First-principles data

LiPtIn<sub>2</sub> (Fm-3m)
functional: r2SCAN
a-axis length: 6.544 angstrom

Fe<sub>5</sub>Ir<sub>4</sub> (I4/mmm), (1 0 0)-oriented surface, 7.8 Å film
functional: r2SCAN
DOS within ~0.2 eV of E<sub>F</sub>: 1.127 states/eV per atom
spin polarization near the Fermi level: -20.19 %
largest atomic spin magnetic moment: 3.262 μ_B

CuAgHgSiS<sub>4</sub> (I-4)
functional: LDA
formation energy per atom: -0.5 eV atom⁻¹

ScSbSe<sub>2</sub>S (Pm)
functional: rVV10
V/N: 26 Å³/atom

Ag<sub>4</sub>Sb<sub>3</sub>AsSe<sub>4</sub> (Pm)
functional: r2SCAN
V/N: 29 Å³/atom

Ca<sub>2</sub>Au<sub>3</sub>Al<sub>4</sub>Si<sub>2</sub> (Cmmm), (1 1 0)-oriented surface, 4.1 Å film
functional: PBEsol
specific surface energy: 1.2 J m-2

Rb<sub>2</sub>CdF<sub>2</sub>Cl<sub>2</sub> (I4/mmm), (1 0 0)-oriented surface, 4.6 Å film
functional: LDA
remark: doubtful: it includes the strain energy of another functional's geometry
specific surface energy: 0.4 J m-2

MnPt<sub>2</sub>Ag (P2/m), point defect Au<sub>Pt</sub>, 1 in 16
functional: PBEsol
DOS within ~0.4 eV of E<sub>F</sub>: 0.658 states/eV per atom
total spin magnetic moment of the cell: 0.000 μ_B
largest atomic spin magnetic moment: 3.463 μ_B

LaAuS2 (Pmma), (001) surface, 5.8 Å film
functional: HSE06
valence band maximum below the vacuum level: 4.8 eV

SnSb<sub>3</sub> (Pmm2), point defect As<sub>Sb</sub> (next to 2 Sb and 4 Sn), 1 in 24
functional: r2SCAN
remark: doubtful: the cells may differ in a second way, such as a distortion that only some of them made, so their differences needn't come from the stated change
DOS within ~0.4 eV of E<sub>F</sub>: 0.430 states/eV per atom

W<sub>2</sub>S<sub>3</sub>Te (C2/m), 2D sheet, 4 layers
functional: BEEF-vdW
average electron effective mass: 0.55 m0

Sr2Cu2SSeF2 (P4mm), Zn substituting for Cu, 1 in 8
functional: r2SCAN+rVV10
substitutional energy: 1.4 eV